{"formula": "NaRbS", "sg": "P4/nmm", "xc": "DFT-r2SCAN", "static dielectric constant κ": 7.7}
{"formula": "Ir₃Zn", "sg": "P-6m2", "case": "on the lattice of Co3Zn", "xc": "MVS", "N(E) within ~0.2 eV of E_F [states/eV per atom]": 0.610, "Fermi velocity averaged over the Fermi surface [10⁵ m/s]": 5.426}
{"formula": "SrCa3Cu2", "sg": "P4mm", "xc": "DFT-r2SCAN", "atomic volume [A^3/atom]": 30.1}
{"formula": "Ga₂Ru", "sg": "Fddd", "xc": "DFT (LDA)", "lowest q = 0 optical phonon frequency ν_opt (minus sign if imaginary) [cm⁻¹]": 82.88}
{"formula": "AlCLu₃", "sg": "Pm-3m", "case": "on the lattice of Y3AlC", "xc": "DFT-HSE06", "remark": "without LO-TO splitting", "highest Γ-point phonon frequency [cm⁻¹]": 367}
{"formula": "O₆Pb₃Sn", "sg": "R-3", "xc": "RS-DDH", "calculated direct gap E_g,dir [eV]": 2.554}
{"formula": "CdInGaSe2Te2", "sg": "C2", "case": "at 4 GPa", "xc": "DFT-r2SCAN", "remark": "without LO-TO splitting", "highest Γ-point phonon frequency [cm⁻¹]": 252}
{"formula": "barium zincate", "sg": "P3₁21", "case": "-3.6% uniaxial strain along [0001]", "xc": "r2SCAN+SOC", "calculated direct gap E_g,dir [eV]": 3.010}